Calculated properties

compound & symmetry & case & method & remark & result \\
\hline
cubic Hf1 Mo2 & Fd-3m, cubic & at the r2SCAN equilibrium geometry & LAK + Boltzmann transport with a constant mean free path & the same calculation in r2SCAN missed its lab check & ordinary low-field Hall coefficient R$_{H}$ at 295 K (negative for electrons) -0.072 ×10⁻¹⁰ m³/C \\
tetragonal Sc1 Zn12 & I4/mmm, tetragonal & at the r2SCAN equilibrium geometry & PBEsol + Boltzmann transport with a constant relaxation time & the same calculation in r2SCAN missed its lab check on Hall coefficients for a constant mean free path; the mean Hall coefficient's sign depends on the scattering that is assumed & weak-field ordinary Hall coefficient at 295 K with the magnetic field along the a axis -2.53 ×10⁻¹⁰ m³/C; 295 K low-field ordinary Hall coefficient (B along c, electrons negative, holes positive) 0.796 ×10⁻¹⁰ m³/C; 295 K ordinary Hall coeff. (low field, avg. over directions, − for electrons, + for holes) -1.42 ×10⁻¹⁰ m³/C \\
amorphous SiN:H containing 20 at.% hydrogen (modeled as Si$_{44}$N$_{62}$H$_{26}$) & - & one He atom, at the bottleneck of one cell, in a ring of 10 Si and 10 N atoms, centered 1.69 Å from the nearest atom of the unperturbed glass, shortest contact He–H 1.94 Å & PBE0-D3(BJ) on r²SCAN+rVV10 geometries & not checked against measurements; the glass is a bond-switching model & permeation activation energy E$_{P}$ (maximum along the most favorable pathway through the glass, measured from the free gas) 0.28 eV; activation energy for diffusion, from the most stable site to the top of the easiest path through the glass 0.33 eV \\
substitutional P on the Ni site at the Σ3 (111)[1-10] symmetric tilt grain boundary of CsCl-type NiAl & - & Γ = 1/0.57 atoms/nm² & r2SCAN meta-GGA & not checked against measurements & Rice-Wang strengthening energy per solute atom (positive = strengthening, negative = embrittling), solute in its most stable site on either fracture surface -2.25 eV; change in work of separation per unit area (solute at its most stable site on either fracture surface) -0.63 J m-2; E(solute at its most stable site on either fracture surface) − E(solute substituted in bulk NiAl) -3.73 eV \\
a-Ga-Zn-O (cation ratio Ga:Zn = 5:1) & - & O atom (bonded to 2 Ga and 1 Zn at 1.77 to 1.88 Å), quenched structure 2, no defects & LAK on r²SCAN geometries & such values missed their lab check; a learned potential made the glass & ¹⁷O quadrupole coupling C_Q (eQV_zz/h) 4.69 MHz \\
amorphous mixed oxide of indium, gallium and zinc in the atomic proportions 2:1:1 & - & H atom (neighbours Zn at 1.65 Å (which has 3 O), Zn at 1.81 Å (3 O); nearest O at 2.72 and 2.75 Å) at an O vacancy holding one H (charge +1; as H on metal; the missing O was bonded to 2 In and 2 Zn; nearest metals Zn at 1.8 Å, Zn at 2.0 Å, In at 2.3 Å, In at 2.6 Å and Ga at 3.4 Å) & r2SCAN meta-GGA & such values missed their lab check, which had only other elements; a learned potential made the glass; the sign means little, as η is near 1 & electric quadrupole coupling constant C_Q of the ²H nucleus 0.040 MHz; electric-field-gradient (EFG) asymmetry η 0.93 \\
isolated neutral Tl–Tl atom pair & - & lowest-energy state found, with respect to the isolated atoms & scalar-relativistic MP2 & not checked against measurements; lacks spin-orbit coupling, which matters here & interaction potential at an internuclear distance of 2 Å 4.579 eV; interaction potential at an internuclear distance of 2.2 Å 1.050 eV; interaction potential at an internuclear distance of 2.4 Å -0.420 eV; interaction potential at an internuclear distance of 2.6 Å -0.956 eV \\
short-circuited thin-film capacitor of (001)-oriented P4mm PbTiO$_{3}$ contacted by the SrO planes of two SrRuO$_{3}$(001) electrodes & - & 17 cation planes thick, ending in TiO2, cubic perovskite SrRuO3 strained to fit the film, abrupt single-domain model, with Al in place of all the outermost cations at its top interface, polarized toward the top interface, at the interface that the polarization points toward & r²SCAN+rVV10 & not checked against measurements & interlayer spacing between the last cation layer of the film and the first electrode layer 1.85 angstrom; buckling of the first electrode layer 0.06 angstrom; QTAIM charge per unit area on the closer half of the electrode 1.24 e/nm²; mean Bader charge q$_{Bader}$ of the film's outermost O -1.53 e; maximum O–cation rumpling at the film's termination (positive for O outward) -0.04 angstrom \\
clean Mo(110) & - & reaction Si(nPr)(OMe)3 → Si(nPr)(OMe)2* + OMe* (Si(nPr)(OMe)3 = trimethoxy(propyl)silane), 1.12 nm² periodic slab model & r²SCAN+rVV10 & this method missed its lab check on barriers; a lower path may exist & E$_{TS}$ relative to the separated reactants -2.22 eV; maximum barrier from a local minimum on the reaction path 0.04 eV \\
the gas-phase dissociative ionization e⁻ + HfCl4(OH2) → HfCl3(OH2)⁺ + Cl + 2 e⁻ & - & - & B2GP-PLYP-D3(BJ)//ωB97X-D3(BJ) & not checked against measurements & thermodynamic threshold energy at 0 K 11.22 eV \\
W(NtBu)2(NMe2)2 adsorbed on a free monolayer of h-BN & - & associative (non-dissociative) adsorption at 0.74 nm⁻² & r²SCAN+rVV10 & - & closest nonbonded contact between adsorbate H and surface B 2.72 angstrom \\
the Al-rich antiphase boundary on (1 1 1) with displacement vector 1/2[1 0 0] in fluorite AuAl2 & - & - & LAK + Landauer transport & the same calculation in r2SCAN missed its lab check on pure metals' clean boundaries & area-normalized resistance 0.612 fΩ m²; mean reflection coefficient for electrons 31.6 %; Landauer conductance divided by cross-sectional area 0.5162 ×10¹⁵ S/m² \\
O vacancy at the 180° domain wall on (010) in polar orthorhombic (Pca2₁) Hf$_{0.5}$Zr$_{0.5}$O$_{2}$ & - & Pbca-type DW (tetragonal-mode reversal, no polar-layer shift), alternating (001) cation planes, charge state 0, 3-coordinate O site at (0.25, 0.75, 0.25) of the nonpolar parent, 53 Å² of DW per defect, DW migration with O crossing the cation plane & HSE06 on r²SCAN+rVV10 geometries & not checked against measurements & domain-wall step barrier through the defect, easier direction 0.780 eV; barrier to the wall stepping through the defect in the less favorable direction 0.838 eV; largest overall uphill energy for the domain wall to get past the defect, easier of the two directions 0.893 eV; highest overall energy barrier for domain-wall motion past the defect in the harder direction 0.904 eV; intrinsic domain-wall motion barrier (no defect) for the same wall area 0.849 eV \\
brookite TiO$_{2}$:Mg (1 Mg_Ti + 1 V_O per 8 f.u.) & - & most stable of the configurations tested, unstressed & r²SCAN+rVV10 & this method missed its lab check; these methods wrongly put other TiO2 phases below rutile; the brookite cell's phonons weren't tested & E − E$_{rutile}$ -14.0 meV per formula unit \\
pristine (100) surface of TiN & - & (benzene)(1,3-cyclohexadiene)ruthenium adsorbed on a full inhibitor layer of bis(dimethylamino)dimethylsilane (bound by SiMe2(NMe2)2 → SiC4H12N* + C2H6N*; 1.1 per nm²), less one molecule per cell,, lateral cell area 1.78 nm², under 10 Pa of gas & transition-state theory on optB88-vdW//r²SCAN+rVV10 & not checked against measurements; with estimated vibrations & common logarithm of the fraction of sites occupied by the intact molecule at equilibrium at 250 °C, disregarding reactions -4.8 \\
gaseous SiCl(OH)3 & - & name: chlorotrihydroxysilane & ωB97X-D3(BJ) & - & zero-point energy 1.229 eV; lowest harmonic vibrational frequency 138 1/cm; max. harmonic vib. freq. 3929 1/cm \\